Calculated properties

(110)-oriented PtNiSi2 surface (P4mm, tetragonal), thickness t = 4.6 Å
functional: DFT (PBE)
density of states within about 0.2 eV of the Fermi level: 0.240 states/eV per atom

(11-20)-oriented AuCuSn2 surface (P312, trigonal), thickness t = 11.0 Å
functional: r²SCAN+D3(BJ)-ATM+SOC
density of states within about 0.2 eV of the Fermi level: 0.397 states/eV per atom

Ag, (0001)-oriented film, thickness ≈ 7 Å, In substituted for the outermost Ag
functional: DFT (PBEsol)
remark: doubtful
density of states within about 0.2 eV of the Fermi level: 0.314 states/eV per atom

HfSeTe (P3m1, trigonal)
functional: DFT (r2SCAN)
density of states within about 0.2 eV of the Fermi level: 0.138 states/eV per atom